isotropic Eliashberg theory in r2SCAN predicts that monoclinic CuBe₄ (P2₁/m, No. 11) has a r2SCAN superconducting transition temperature from isotropic Eliashberg theory including any spin-orbit correction of 1.4 K.
isotropic Eliashberg theory in r2SCAN gives NbAlB4 (P6/mmm) (spin-orbit: if heavy) a r2SCAN superconducting transition temperature from isotropic Eliashberg theory including any spin-orbit correction of 0.0 K.
isotropic Eliashberg theory in r2SCAN predicts that tetragonal BaLa₅In₂ (P4/mmm, No. 123) (spin-orbit: if heavy) has a r2SCAN superconducting transition temperature from isotropic Eliashberg theory including any spin-orbit correction of 10.9 K.
Eliashberg theory (on r2SCAN's linear response, with PBEsol's spin-orbit correction) gives tetragonal Nb₅TlPb₂Te₂ (P4/mmm, No. 123) (spin-orbit: if heavy) a r2SCAN superconducting transition temperature from isotropic Eliashberg theory including any spin-orbit correction of 9.4 K, an anisotropic Migdal–Eliashberg critical temperature T_c (r²SCAN, SOC-corrected where applicable) of 11.2 K, a λ_ep of 1.44, a logarithmic average phonon frequency ω_log in r2SCAN, including any spin-orbit correction of 6.6 meV, a Sommerfeld constant from r2SCAN with any spin-orbit coupling correction included of 51.73 mJ/(mol K²) and a clean-limit λ_L (r2SCAN, SOC-corrected where applicable) of 87 nm.
isotropic Eliashberg theory in r2SCAN gives tetragonal Sc₅CN₄ (I4/m, No. 87) a r2SCAN superconducting transition temperature from isotropic Eliashberg theory including any spin-orbit correction of 0.0 K.
isotropic Eliashberg theory in r2SCAN predicts that MgNbB4 (Pmmm) has a r2SCAN superconducting transition temperature from isotropic Eliashberg theory including any spin-orbit correction of 0.0 K.